DFT results

compound, symmetry, functional, remark, result
YScMg, No. 63, r²SCAN, "metallic, and in good metals electrons carry most of the heat", Pugh's ratio B/G 2.20; longitudinal wave velocity 4.80 km/s; transverse speed of sound 2.56 km/s; mean sound velocity v_m 2.86 km/s; Debye temperature (Θ_D) 284 K; minimum lattice thermal conductivity 0.62 W m⁻¹ K⁻¹
BaPd2SbP, No. 139, r²SCAN, -, density of states at the Fermi energy including spin-orbit interaction 0.37 per eV per atom
BaAl4, No. 139, r²SCAN, -, volume 23.6 A^3/atom
CaNiIn6, No. 123, r²SCAN, -, EFG tensor eigenvalue V_zz for Ca 1.58 ×10²¹ V/m²; calcium electric field gradient (EFG) asymmetry parameter 0.00; magnitude of e²qQ/h at the Ca site 1.56 MHz; maximum calcium nuclear quadrupole resonance (NQR) frequency 0.333 MHz; EFG tensor eigenvalue V_zz for Ni -0.76 ×10²¹ V/m²; nickel electric field gradient (EFG) asymmetry parameter 0.00
SrAgTe2, No. 139, HSE, -, theoretical E_g^SOC 0.00 eV
Zn2SiTe4, No. 121, r2SCAN+rVV10, -, Pugh's ratio B/G 1.76; longitudinal wave velocity 3.44 km/s; transverse speed of sound 1.96 km/s; mean sound velocity v_m 2.18 km/s; Debye temperature (Θ_D) 209 K; minimum lattice thermal conductivity 0.43 W m⁻¹ K⁻¹
SrY2F8, P4/mmm, r2SCAN + spin-orbit coupling, -, band gap E_g including spin-orbit coupling (r2SCAN) 7.54 eV
SrHfGe2O7, No. 5, HSE, -, theoretical minimum direct band gap 5.69 eV; theoretical E_g^SOC 5.69 eV; theoretical min. direct gap (incl. SOC) 5.69 eV
PmBiO2Br2, P4mm, r2SCAN+rVV10, -, energy spacing of the two uppermost valence bands 0.41 eV
Mg3InGa, No. 11, r²SCAN, -, (ρλ)_max (worst transport axis) 13.1 ×10⁻¹⁶ Ω m²
Ni4PdPt3, No. 99, r²SCAN, -, "unscreened plasma frequency 6.03 eV; r.m.s. Fermi speed 4.50 ×10⁵ m/s; ρλ 7.73 ×10⁻¹⁶ Ω m²; minimum unscreened plasma frequency 4.85 eV; ω_p,max 6.55 eV; resistivity × MFP along the best axis 6.44 ×10⁻¹⁶ Ω m²"
CaIn2SnBr6, No. 146, r2SCAN+rVV10, -, average Ca Bader charge 1.56 e; average In Bader charge 0.75 e; average Sn Bader charge 1.23 e; average Br Bader charge -0.72 e
Hf2Ge, I4/mcm, r²SCAN, -, magnitude of e²qQ/h at the Ge site 59.6 MHz; maximum germanium nuclear quadrupole resonance (NQR) frequency 9.93 MHz
KBePuSe3, No. 11, r2SCAN+rVV10, -, number of electrons in occupied 3p states per K atom 6.0; normalized first moment of the occupied K 3p projected density of states about the VBM -14.24 eV; number of electrons in occupied 6d states per Pu atom 2.0; number of electrons in occupied 5f states per Pu atom 5.3; normalized first moment of the occupied Pu 5f projected density of states about the VBM -0.73 eV; number of electrons in occupied 4p states per Se atom 4.6
Ba2Au4Ge3As, No. 115, r²SCAN, -, imaginary dielectric function ε_2 (interband only) at 0.5 eV 73; imaginary dielectric function ε_2 (interband only) at 0.75 eV 50; imaginary dielectric function ε_2 (interband only) at 1 eV 33; imaginary dielectric function ε_2 (interband only) at 1.25 eV 18; imaginary dielectric function ε_2 (interband only) at 1.5 eV 16; imaginary dielectric function ε_2 (interband only) at 2 eV 12
Ba8Bi4O17, Cm, r²SCAN, -, electron effective mass in a direction tilted 5 degrees from the c axis 0.78 m_0; electron effective mass along the b axis 3.3 m_0; m_e* at 5° from the (100) plane normal 7.8 m_0
CaLa2Pd4Ge3, No. 115, r²SCAN, -, imaginary dielectric function ε_2 (interband only) at 0.5 eV 58; imaginary dielectric function ε_2 (interband only) at 0.75 eV 40; imaginary dielectric function ε_2 (interband only) at 1 eV 27; imaginary dielectric function ε_2 (interband only) at 1.25 eV 20; imaginary dielectric function ε_2 (interband only) at 1.5 eV 17; imaginary dielectric function ε_2 (interband only) at 2 eV 11
Ba2Mn3(SeO3)6, No. 14, r2SCAN+U, -, m_e* (DOS) 9.1 m_0; electron effective density of states (Nc) at room temperature 6.8e+20 cm⁻³; gap to the next-higher conduction band in the same spin channel 0.00 eV; hole effective mass 37 m_0; m_dh* 13 m_0; 300 K effective density of valence-band states N_V 1.1e+21 cm⁻³
Pd3InP, No. 1, r²SCAN, -, Pd–P nearest-neighbor distance 2.34 Å; Pd–In nearest-neighbor distance 2.66 Å
TiPdZn6, No. 123, r²SCAN, -, "free-carrier plasma energy without interband screening 4.79 eV; minimum principal-axis bare plasma energy ħω_p,min 3.26 eV; position of the lowest plasmon resonance 14.09 eV; solar energy absorption of an opaque layer 40 %; luminous transmittance of a 10 nm thick film 19 %; spectral width of the indefinite-permittivity range 0.00 eV"
Rb2Li2NpTe4, No. 12, r2SCAN+rVV10, -, E above hull 2 meV atom⁻¹; crystal binding energy relative to isolated atoms 3.46 eV atom⁻¹; crystallographic density D_x 5.18 g/cm^3; formation energy E_f calculated with spin–orbit coupling (SOC) -1.252 eV atom⁻¹
Zr3TiN, No. 221, r²SCAN, -, magnetic moment 0.00 μ_B/atom
Sc2Os5B4, No. 55, r²SCAN, -, L* value 76; CIELAB a* 0.00; b* (CIELAB color) 0.00; C* 0.00
PuC10O2N2H10Cl4, No. 2, r2SCAN+rVV10, -, magnitude of e²qQ/h at the O site 1.47 MHz; maximum oxygen nuclear quadrupole resonance (NQR) frequency 0.442 MHz